Computed values

Compound	Space group	Case	Functional	Minimum principal value of the onsite force-constant tensor Φii of the antimony atom [eV/Å²]	Intermediate principal value of the onsite force-constant tensor Φii of the antimony atom [eV/Å²]	on-site force constant of Sb along the stiffest direction [eV/Å²]
wurtzite zinc oxide	P63mc	Sb substituting for Zn (Sb_Zn), charge +2, 1 unpaired electron	PBEsol	21.6	23.6	23.6